DFT results

| compound | space group | case | functional | remark | result |
|---|---|---|---|---|---|
| Co3Al3Si | R-3m, No. 166 | - | rMS-RPBEl | - | DOS near E_F (about ±0.4 eV) 0.406 states/eV per atom; spin polarisation of the electronic states near the Fermi level 18.88 %; largest atomic spin magnetic moment 0.439 Bohr magnetons |
| HgS | Pmn21 | - | PBEsol | doubtful: two programs disagree under PBEsol | imaginary refractive index (589 nm) 1.204 |
| Zr4NbC4 | I4/m | Ti substituting for Zr, 1 in 16 | N12 | - | DOS near E_F (about ±0.4 eV) 0.417 states/eV per atom |
| Zn4S2SeTe | I-4, No. 82 | neutral interstitial Li (Li_{i}), 32-atom supercell, elemental reference states | LDA | doubtful: it includes the strain energy of another functional's geometry | defect formation energy 0.4 eV |